DFT results

With DD-RSH-CAM, with the vacuum from r2SCAN+rVV10, we obtain for the (010) surface plane of LuSbO$_4$ (space group Cmmm) an IP (DD-RSH-CAM) of 9.51 eV and an E$_{vac}$ − E$_{CBM}$ (DD-RSH-CAM) of 4.89 eV. Experimentally, AlAs (F-43m) has an ionisation energy of 6 eV and an electron affinity of 3.5 eV (approximate value). Calculations on the (110) surface plane of B3 AlAs with DD-RSH-CAM, with the vacuum from r2SCAN+rVV10 yield an IP (DD-RSH-CAM) of 5.87 eV and an E$_{vac}$ − E$_{CBM}$ (DD-RSH-CAM) of 3.67 eV. With DD-RSH-CAM, with the vacuum from r2SCAN+rVV10, we obtain for the (10$\bar{1}$0) surface plane of PbLi$_2$F$_6$ (space group P$\bar{3}$1m) an IP (DD-RSH-CAM) of 12.93 eV and an E$_{vac}$ − E$_{CBM}$ (DD-RSH-CAM) of 4.19 eV. With DD-RSH-CAM, with the vacuum from r2SCAN+rVV10, we obtain for the (11$\bar{2}$0) surface plane of Be$_2$PoTe (space group R3m) an IP (DD-RSH-CAM) of 5.29 eV and an E$_{vac}$ − E$_{CBM}$ (DD-RSH-CAM) of 2.84 eV. With DD-RSH-CAM, with the vacuum from r2SCAN+rVV10, we obtain for the (001) surface plane of YOBr (space group P4/nmm) an IP (DD-RSH-CAM) of 8.64 eV and an E$_{vac}$ − E$_{CBM}$ (DD-RSH-CAM) of 1.78 eV. With DD-RSH-CAM, with the vacuum from r2SCAN+rVV10, we obtain for the (001) surface plane of VO$_5$As (space group C2) an IP (DD-RSH-CAM) of 11.39 eV and an E$_{vac}$ − E$_{CBM}$ (DD-RSH-CAM) of 6.40 eV. Calculations on the (001) surface plane of AlOCl (space group Pmmn) with DD-RSH-CAM, with the vacuum from r2SCAN+rVV10 yield an IP (DD-RSH-CAM) of 10.02 eV and an E$_{vac}$ − E$_{CBM}$ (DD-RSH-CAM) of 0.55 eV. Calculations on the (102) surface plane of ThCuNTe (space group P4/nmm) with DD-RSH-CAM, with the vacuum from r2SCAN+rVV10 yield an IP (DD-RSH-CAM) of 4.48 eV and an E$_{vac}$ − E$_{CBM}$ (DD-RSH-CAM) of 2.46 eV. With DD-RSH-CAM, with the vacuum from r2SCAN+rVV10, we obtain for the (0001) surface plane of FrSbO$_3$ (space group R$\bar{3}$) an IP (DD-RSH-CAM) of 6.02 eV and an E$_{vac}$ − E$_{CBM}$ (DD-RSH-CAM) of -0.41 eV.